crystal; space group; case; functional; result
AuNbB; P-62m, hexagonal; -; HISS; density of states within about 0.2 eV of the Fermi level 0.569 states/eV per atom
orthorhombic platinum monogermanide; -; biaxially strained by +1.5% in the (100) plane; HSE12s+SOC; "density of states within about 0.2 eV of the Fermi level 0.208 states/eV per atom; energy relative to the unstrained cell 5.362 meV/atom; mean in-plane stress, positive in tension 3.531 GPa"